H_i in a-In-Hf-Zn-O (In:Hf:Zn = 3:1:2), simulation cell of 145 atoms, sample ID 2 | r²SCAN (remark: a learned potential made the glass; not checked against measurements) | average energy across every O site relative to the most stable form found, +1 charge state: 0.76 eV | σ<sub>E</sub> over all O sites, q = +1: 0.36 eV